Relaxed structures from a DFT study of the reaction SiH2Cl2(g) → SiH2Cl* + Cl* (dissociative adsorption; SiH2Cl goes to the Ga adatom and Cl to the Ga rest atom) at an adatom and the nearest rest atom (bare Ga and bare Ga) on clean GaN(0001)-2×2 with Ga adatoms

They can include metastable forms and reference structures, such as a clean host or a free molecule. Learned potentials proposed many of the starting structures, and made any amorphous part.

A slab (B3Cl2F9Ga51H11N48Si), relaxed in r2SCAN+rVV10 with the first 45 atoms held:
125
Lattice="11.0051 0 0 -5.5026 9.5307 0 0 0 30" pbc="T T F"
F 3.091 1.156 6
F 8.459 2.099 6
F -0.544 3.099 6
F -2.412 4.332 6
F 2.956 5.276 6
F 4.958 6.276 6
F 3.091 7.509 6
F -2.546 8.453 6
F -0.544 9.453 6
B 3.668 0 6.457
B -1.834 3.177 6.457
B 3.668 6.354 6.457
H 9.171 0 6.987
H 0.917 1.588 6.987
H 6.42 1.588 6.987
H 3.668 3.177 6.987
H 0.917 4.765 6.987
H 6.42 4.765 6.987
H -1.834 6.354 6.987
H -4.585 7.942 6.987
H 0.917 7.942 6.987
N 3.668 0 7.997
N 9.171 0 7.997
N 0.917 1.588 7.997
N 6.42 1.588 7.997
N -1.834 3.177 7.997
N 3.668 3.177 7.997
N 0.917 4.765 7.997
N 6.42 4.765 7.997
N -1.834 6.354 7.997
N 3.668 6.354 7.997
N -4.585 7.942 7.997
N 0.917 7.942 7.997
Ga 1.834 0 8.635
Ga 7.337 0 8.635
Ga -0.917 1.588 8.635
Ga 4.586 1.588 8.635
Ga 1.834 3.177 8.635
Ga 7.337 3.177 8.635
Ga -0.917 4.765 8.635
Ga 4.585 4.765 8.635
Ga -3.668 6.354 8.635
Ga 1.834 6.354 8.635
Ga -0.917 7.942 8.635
Ga 4.585 7.942 8.635
N 1.825 0.005 10.577
N -0.908 1.584 10.578
N 4.589 1.595 10.576
N 1.831 3.174 10.57
N 7.328 3.182 10.579
N -0.914 4.772 10.577
N 4.596 4.76 10.577
N 7.335 6.349 10.571
N 1.824 6.358 10.579
N -0.907 7.937 10.579
N 4.588 7.948 10.577
N 1.831 9.525 10.569
Ga 9.171 0.004 11.222
Ga 0.916 1.588 11.249
Ga 6.424 1.59 11.221
Ga 3.668 3.181 11.222
Ga 9.17 3.176 11.209
Ga 0.918 4.767 11.225
Ga 3.666 6.35 11.205
Ga -1.834 6.357 11.225
Ga -4.583 7.943 11.221
Ga -1.835 9.528 11.205
Ga 6.419 4.764 11.252
Ga 0.917 7.941 11.252
N 3.664 6.344 13.144
N -1.837 9.526 13.144
N 9.166 0.007 13.153
N 0.917 1.59 13.213
N 6.431 1.587 13.153
N 3.662 3.184 13.153
N 9.168 3.173 13.151
N 0.922 4.765 13.159
N 6.42 4.765 13.22
N -1.839 6.36 13.159
N -4.579 7.941 13.153
N 0.919 7.943 13.22
Ga 7.354 0.027 13.831
Ga 4.587 1.589 13.787
Ga 10.058 1.59 13.824
Ga 7.354 3.149 13.826
Ga 1.848 3.202 13.829
Ga -0.918 4.765 13.802
Ga 4.553 4.765 13.826
Ga 1.852 6.326 13.826
Ga -3.654 6.382 13.829
Ga -0.949 7.946 13.824
Ga 4.582 7.939 13.787
Ga -3.652 9.506 13.819
N 4.593 1.593 15.652
N -0.92 4.767 15.673
N 4.577 7.937 15.651
N 7.355 0.024 15.806
N 10.06 1.589 15.796
N 7.349 3.147 15.804
N 1.847 3.201 15.799
N 4.554 4.761 15.802
N 1.854 6.328 15.803
N -3.659 6.381 15.802
N -0.947 7.948 15.798
N -3.654 9.507 15.786
Ga 0.917 1.587 16.121
Ga 6.42 4.764 16.112
Ga 0.917 7.94 16.112
Ga 3.687 0.043 16.537
Ga 6.38 1.581 16.541
Ga -1.823 6.335 16.547
Ga 3.694 6.384 16.541
Ga 6.372 7.948 16.536
Ga 3.68 3.141 16.553
Ga -1.82 3.199 16.551
Ga 0.891 4.765 16.551
Ga 3.694 9.503 16.553
Ga 4.574 1.6 18.224
Ga -0.917 4.765 18.204
Ga 4.583 7.958 18.224
H 1.286 0.944 18.557
H -2.982 8.336 19.196
Si 1.815 0.025 19.59
Cl 3.074 1.15 20.799
Cl 5.71 9.023 20.794

A slab (B3Cl2F9Ga51H11N48Si), relaxed in r2SCAN+rVV10 with the first 45 atoms held:
125
Lattice="11.0051 0 0 -5.5026 9.5307 0 0 0 30" pbc="T T F"
F 3.091 1.156 6
F 8.459 2.099 6
F -0.544 3.099 6
F -2.412 4.332 6
F 2.956 5.276 6
F 4.958 6.276 6
F 3.091 7.509 6
F -2.546 8.453 6
F -0.544 9.453 6
B 3.668 0 6.457
B -1.834 3.177 6.457
B 3.668 6.354 6.457
H 9.171 0 6.987
H 0.917 1.588 6.987
H 6.42 1.588 6.987
H 3.668 3.177 6.987
H 0.917 4.765 6.987
H 6.42 4.765 6.987
H -1.834 6.354 6.987
H -4.585 7.942 6.987
H 0.917 7.942 6.987
N 3.668 0 7.997
N 9.171 0 7.997
N 0.917 1.588 7.997
N 6.42 1.588 7.997
N -1.834 3.177 7.997
N 3.668 3.177 7.997
N 0.917 4.765 7.997
N 6.42 4.765 7.997
N -1.834 6.354 7.997
N 3.668 6.354 7.997
N -4.585 7.942 7.997
N 0.917 7.942 7.997
Ga 1.834 0 8.635
Ga 7.337 0 8.635
Ga -0.917 1.588 8.635
Ga 4.586 1.588 8.635
Ga 1.834 3.177 8.635
Ga 7.337 3.177 8.635
Ga -0.917 4.765 8.635
Ga 4.585 4.765 8.635
Ga -3.668 6.354 8.635
Ga 1.834 6.354 8.635
Ga -0.917 7.942 8.635
Ga 4.585 7.942 8.635
N 1.824 0.006 10.577
N -0.907 1.583 10.578
N 4.588 1.595 10.577
N 1.831 3.172 10.569
N 7.329 3.182 10.578
N -0.914 4.771 10.577
N 4.594 4.759 10.578
N 1.825 6.357 10.579
N 7.333 6.351 10.57
N -0.908 7.938 10.578
N 4.589 7.949 10.578
N 1.834 9.526 10.57
Ga 9.174 0.005 11.226
Ga 6.423 1.59 11.219
Ga 3.666 3.18 11.224
Ga 9.172 3.173 11.208
Ga 0.919 4.764 11.225
Ga 6.419 4.764 11.248
Ga -1.834 6.357 11.22
Ga 3.668 6.352 11.205
Ga -4.583 7.946 11.225
Ga 0.917 7.941 11.247
Ga -1.838 9.529 11.206
Ga 0.916 1.588 11.253
N 9.172 3.168 13.15
N 3.666 6.347 13.146
N -1.843 9.527 13.146
N 9.172 0.008 13.161
N 0.918 1.59 13.216
N 6.43 1.587 13.151
N 3.659 3.181 13.157
N 0.924 4.759 13.158
N 6.419 4.766 13.214
N -1.84 6.361 13.152
N -4.579 7.946 13.159
N 0.918 7.944 13.213
Ga 7.355 0.026 13.821
Ga 4.586 1.586 13.788
Ga 10.067 1.591 13.84
Ga 1.845 3.196 13.842
Ga 7.357 3.151 13.815
Ga -0.92 4.766 13.795
Ga 4.552 4.763 13.82
Ga 1.849 6.325 13.816
Ga -3.655 6.383 13.821
Ga -0.95 7.947 13.815
Ga 4.584 7.939 13.797
Ga -3.656 9.512 13.837
N 4.594 1.586 15.656
N -0.925 4.771 15.665
N 4.58 7.935 15.669
N 7.355 0.023 15.793
N 10.067 1.589 15.814
N 1.847 3.199 15.812
N 7.355 3.154 15.788
N 4.554 4.756 15.793
N 1.843 6.327 15.786
N -3.66 6.38 15.79
N -0.948 7.949 15.785
N -3.657 9.51 15.808
Ga 6.418 4.765 16.104
Ga 0.914 7.941 16.102
Ga 0.923 1.591 16.193
Ga 3.683 0.028 16.546
Ga 6.4 1.591 16.517
Ga -1.82 3.206 16.549
Ga 0.882 4.769 16.546
Ga -1.829 6.345 16.534
Ga 3.673 6.364 16.534
Ga 6.388 7.94 16.547
Ga 3.685 3.14 16.551
Ga 3.683 9.503 16.55
Ga 4.622 1.573 18.184
Ga -0.931 4.796 18.186
Ga 4.572 7.912 18.191
Cl 0.822 1.507 19.038
H 3.457 1.596 20.254
Cl 2.326 4.259 20.38
Si 2.14 2.244 20.452
H 1.526 1.868 21.738

A slab (B3Cl2F9Ga51H11N48Si), relaxed in r2SCAN+rVV10 with the first 45 atoms held:
125
Lattice="11.0051 0 0 -5.5026 9.5307 0 0 0 30" pbc="T T F"
F 3.091 1.156 6
F 8.459 2.099 6
F -0.544 3.099 6
F -2.412 4.332 6
F 2.956 5.276 6
F 4.958 6.276 6
F 3.091 7.509 6
F -2.546 8.453 6
F -0.544 9.453 6
B 3.668 0 6.457
B -1.834 3.177 6.457
B 3.668 6.354 6.457
H 9.171 0 6.987
H 0.917 1.588 6.987
H 6.42 1.588 6.987
H 3.668 3.177 6.987
H 0.917 4.765 6.987
H 6.42 4.765 6.987
H -1.834 6.354 6.987
H -4.585 7.942 6.987
H 0.917 7.942 6.987
N 3.668 0 7.997
N 9.171 0 7.997
N 0.917 1.588 7.997
N 6.42 1.588 7.997
N -1.834 3.177 7.997
N 3.668 3.177 7.997
N 0.917 4.765 7.997
N 6.42 4.765 7.997
N -1.834 6.354 7.997
N 3.668 6.354 7.997
N -4.585 7.942 7.997
N 0.917 7.942 7.997
Ga 1.834 0 8.635
Ga 7.337 0 8.635
Ga -0.917 1.588 8.635
Ga 4.586 1.588 8.635
Ga 1.834 3.177 8.635
Ga 7.337 3.177 8.635
Ga -0.917 4.765 8.635
Ga 4.585 4.765 8.635
Ga -3.668 6.354 8.635
Ga 1.834 6.354 8.635
Ga -0.917 7.942 8.635
Ga 4.585 7.942 8.635
N 1.824 0.006 10.578
N -0.907 1.583 10.578
N 4.588 1.595 10.577
N 1.831 3.172 10.57
N 7.329 3.182 10.578
N -0.914 4.771 10.577
N 4.594 4.759 10.578
N 1.825 6.357 10.579
N 7.333 6.351 10.57
N -0.908 7.938 10.578
N 4.589 7.949 10.578
N 1.834 9.526 10.57
Ga 9.174 0.005 11.226
Ga 6.422 1.59 11.219
Ga 3.666 3.179 11.224
Ga 9.172 3.173 11.208
Ga 0.919 4.764 11.224
Ga 6.419 4.764 11.248
Ga -1.834 6.357 11.22
Ga 3.668 6.352 11.205
Ga -4.583 7.946 11.225
Ga 0.917 7.941 11.247
Ga -1.838 9.529 11.206
Ga 0.917 1.588 11.253
N 9.172 3.168 13.149
N 3.666 6.347 13.146
N -1.843 9.527 13.146
N 9.171 0.008 13.16
N 0.918 1.59 13.216
N 6.429 1.587 13.151
N 3.659 3.181 13.157
N 0.924 4.759 13.158
N 6.42 4.766 13.213
N -1.84 6.361 13.152
N -4.579 7.946 13.159
N 0.918 7.944 13.212
Ga 7.355 0.026 13.821
Ga 4.586 1.586 13.789
Ga 10.066 1.59 13.84
Ga 1.845 3.197 13.842
Ga 7.357 3.152 13.814
Ga -0.92 4.766 13.794
Ga 4.553 4.763 13.819
Ga 1.849 6.325 13.815
Ga -3.655 6.383 13.821
Ga -0.95 7.947 13.815
Ga 4.584 7.939 13.797
Ga -3.656 9.512 13.836
N 4.593 1.586 15.658
N -0.925 4.771 15.664
N 4.58 7.935 15.669
N 7.355 0.022 15.793
N 10.067 1.589 15.814
N 1.847 3.199 15.813
N 7.355 3.155 15.787
N 4.555 4.757 15.792
N 1.843 6.327 15.786
N -3.66 6.38 15.789
N -0.948 7.949 15.785
N -3.657 9.51 15.808
Ga 6.418 4.765 16.105
Ga 0.915 7.941 16.103
Ga 0.923 1.591 16.192
Ga 3.683 0.027 16.546
Ga 6.402 1.59 16.516
Ga -1.821 3.206 16.548
Ga 0.881 4.77 16.545
Ga -1.829 6.344 16.534
Ga 3.672 6.364 16.534
Ga 6.388 7.94 16.546
Ga 3.683 9.503 16.55
Ga 3.685 3.142 16.55
Ga 4.626 1.575 18.181
Ga -0.931 4.796 18.185
Ga 4.572 7.912 18.189
Cl 0.811 1.512 19.038
H 3.428 1.598 20.294
Cl 2.317 4.269 20.369
Si 2.113 2.257 20.464
H 1.476 1.903 21.745

A slab (B3Cl2F9Ga51H11N48Si), relaxed in r2SCAN+rVV10 with the first 45 atoms held:
125
Lattice="11.0051 0 0 -5.5026 9.5307 0 0 0 30" pbc="T T F"
F 3.091 1.156 6
F 8.459 2.099 6
F -0.544 3.099 6
F -2.412 4.332 6
F 2.956 5.276 6
F 4.958 6.276 6
F 3.091 7.509 6
F -2.546 8.453 6
F -0.544 9.453 6
B 3.668 0 6.457
B -1.834 3.177 6.457
B 3.668 6.354 6.457
H 9.171 0 6.987
H 0.917 1.588 6.987
H 6.42 1.588 6.987
H 3.668 3.177 6.987
H 0.917 4.765 6.987
H 6.42 4.765 6.987
H -1.834 6.354 6.987
H -4.585 7.942 6.987
H 0.917 7.942 6.987
N 3.668 0 7.997
N 9.171 0 7.997
N 0.917 1.588 7.997
N 6.42 1.588 7.997
N -1.834 3.177 7.997
N 3.668 3.177 7.997
N 0.917 4.765 7.997
N 6.42 4.765 7.997
N -1.834 6.354 7.997
N 3.668 6.354 7.997
N -4.585 7.942 7.997
N 0.917 7.942 7.997
Ga 1.834 0 8.635
Ga 7.337 0 8.635
Ga -0.917 1.588 8.635
Ga 4.586 1.588 8.635
Ga 1.834 3.177 8.635
Ga 7.337 3.177 8.635
Ga -0.917 4.765 8.635
Ga 4.585 4.765 8.635
Ga -3.668 6.354 8.635
Ga 1.834 6.354 8.635
Ga -0.917 7.942 8.635
Ga 4.585 7.942 8.635
N 1.825 0.004 10.578
N 7.336 0 10.574
N -0.908 1.586 10.574
N 4.588 1.594 10.581
N 1.834 3.17 10.569
N 7.331 3.178 10.579
N -0.917 4.769 10.576
N 4.594 4.755 10.579
N 1.824 6.356 10.575
N 7.333 6.352 10.566
N -0.912 7.94 10.582
N 4.591 7.952 10.575
Ga 3.661 0.002 11.214
Ga 9.178 0.009 11.225
Ga 0.914 1.586 11.25
Ga 6.419 1.595 11.228
Ga 3.667 3.176 11.233
Ga 9.171 3.17 11.218
Ga 0.917 4.76 11.218
Ga 6.425 4.765 11.242
Ga -1.839 6.353 11.22
Ga 3.67 6.353 11.194
Ga -4.581 7.945 11.231
Ga 0.917 7.941 11.238
N 0.92 4.752 13.147
N 3.671 6.35 13.129
N 3.654 0.002 13.165
N 9.179 0.017 13.158
N 0.913 1.587 13.199
N 6.421 1.596 13.173
N 3.663 3.176 13.175
N 9.17 3.164 13.161
N 6.432 4.768 13.194
N -1.848 6.355 13.152
N -4.577 7.943 13.165
N 0.919 7.941 13.202
Ga 7.363 0.025 13.795
Ga 4.583 1.584 13.807
Ga 1.826 3.181 13.842
Ga 7.357 3.171 13.833
Ga -0.92 4.764 13.793
Ga 4.579 4.776 13.797
Ga 1.856 6.313 13.788
Ga -3.663 6.373 13.846
Ga -0.952 7.936 13.79
Ga 4.582 7.942 13.79
Ga -0.921 1.594 13.872
Ga -3.681 9.524 13.85
N 4.573 1.594 15.744
N -0.922 4.774 15.664
N 4.58 4.78 15.739
N 4.572 7.944 15.663
N 7.349 0.021 15.762
N 10.083 1.595 15.827
N 1.834 3.19 15.784
N 7.349 3.174 15.807
N 1.85 6.322 15.75
N -3.664 6.373 15.81
N -0.943 7.941 15.763
N -3.686 9.519 15.808
Ga 0.926 7.926 16.051
Ga 6.413 4.778 16.263
Ga 0.918 1.602 16.442
Ga 3.657 3.199 16.4
Ga -1.877 9.52 16.438
Ga 6.442 1.605 16.473
Ga 0.893 4.769 16.523
Ga 3.67 6.371 16.519
Ga 6.377 7.937 16.545
Ga 3.682 9.521 16.535
Ga -1.804 3.204 16.554
Ga -1.83 6.335 16.551
Ga -0.892 4.785 18.194
Ga 4.556 7.945 18.186
Ga 5.011 0.818 18.306
Cl 1.275 1.672 18.643
Si 4.097 3.522 18.769
Cl 6.053 4.478 18.767
H 4.465 2.238 19.549
H 3.326 4.28 19.777

A slab (B3Cl2F9Ga51H11N48Si), relaxed in r2SCAN+rVV10 with the first 45 atoms held:
125
Lattice="11.0051 0 0 -5.5026 9.5307 0 0 0 30" pbc="T T F"
F 3.091 1.156 6
F 8.459 2.099 6
F -0.544 3.099 6
F -2.412 4.332 6
F 2.956 5.276 6
F 4.958 6.276 6
F 3.091 7.509 6
F -2.546 8.453 6
F -0.544 9.453 6
B 3.668 0 6.457
B -1.834 3.177 6.457
B 3.668 6.354 6.457
H 9.171 0 6.987
H 0.917 1.588 6.987
H 6.42 1.588 6.987
H 3.668 3.177 6.987
H 0.917 4.765 6.987
H 6.42 4.765 6.987
H -1.834 6.354 6.987
H -4.585 7.942 6.987
H 0.917 7.942 6.987
N 3.668 0 7.997
N 9.171 0 7.997
N 0.917 1.588 7.997
N 6.42 1.588 7.997
N -1.834 3.177 7.997
N 3.668 3.177 7.997
N 0.917 4.765 7.997
N 6.42 4.765 7.997
N -1.834 6.354 7.997
N 3.668 6.354 7.997
N -4.585 7.942 7.997
N 0.917 7.942 7.997
Ga 1.834 0 8.635
Ga 7.337 0 8.635
Ga -0.917 1.588 8.635
Ga 4.586 1.588 8.635
Ga 1.834 3.177 8.635
Ga 7.337 3.177 8.635
Ga -0.917 4.765 8.635
Ga 4.585 4.765 8.635
Ga -3.668 6.354 8.635
Ga 1.834 6.354 8.635
Ga -0.917 7.942 8.635
Ga 4.585 7.942 8.635
N 1.825 0.005 10.574
N -0.91 1.583 10.574
N 4.59 1.594 10.58
N 1.831 3.172 10.566
N 7.33 3.183 10.583
N -0.914 4.772 10.577
N 4.593 4.758 10.578
N 1.825 6.358 10.579
N 7.334 6.35 10.571
N -0.909 7.939 10.578
N 4.588 7.948 10.577
N 1.833 9.525 10.574
Ga 9.178 0.005 11.225
Ga 0.914 1.587 11.248
Ga 6.424 1.59 11.221
Ga -1.829 3.173 11.209
Ga 3.663 3.179 11.225
Ga 0.92 4.762 11.223
Ga 6.416 4.767 11.247
Ga -1.833 6.358 11.223
Ga 3.669 6.35 11.206
Ga -4.583 7.948 11.224
Ga 0.914 7.938 11.247
Ga -1.841 9.529 11.209
N 3.653 0 13.149
N 3.668 6.34 13.148
N 9.179 0.006 13.161
N 0.909 1.59 13.193
N 6.438 1.587 13.165
N -1.824 3.17 13.152
N 3.652 3.177 13.158
N 0.925 4.756 13.153
N 6.415 4.772 13.217
N -1.835 6.368 13.157
N -4.578 7.948 13.153
N 0.913 7.938 13.217
Ga 7.369 0.005 13.796
Ga 4.575 1.587 13.777
Ga 7.371 3.172 13.791
Ga -0.913 4.771 13.796
Ga 4.544 4.753 13.831
Ga 1.852 6.315 13.812
Ga -3.652 6.393 13.817
Ga 4.59 7.933 13.796
Ga -0.959 7.958 13.831
Ga -3.674 9.528 13.846
Ga 10.081 1.59 13.86
Ga 1.827 3.179 13.851
N 4.604 1.588 15.673
N -0.924 4.783 15.665
N 4.579 7.923 15.665
N 7.356 0.003 15.799
N 10.06 1.588 15.817
N 1.83 3.182 15.786
N 7.357 3.173 15.795
N 4.55 4.733 15.817
N 1.85 6.32 15.78
N -3.653 6.386 15.784
N -0.953 7.974 15.816
N -3.672 9.524 15.782
Ga 6.412 4.791 16.098
Ga 0.909 7.914 16.098
Ga 6.39 1.589 16.223
Ga 0.906 1.587 16.361
Ga 0.895 4.749 16.527
Ga 6.398 7.959 16.527
Ga 3.654 0.055 16.576
Ga 3.655 3.121 16.576
Ga -1.795 3.208 16.56
Ga -1.829 6.347 16.552
Ga 3.673 6.36 16.553
Ga 3.708 9.499 16.56
Ga -0.9 4.798 18.192
Ga 4.603 7.91 18.193
Ga 3.436 1.588 18.48
Cl 1.06 1.586 18.72
Cl 6.716 1.594 18.747
Si 5.056 1.585 20.192
H 5.418 0.387 20.994
H 5.415 2.776 21.005
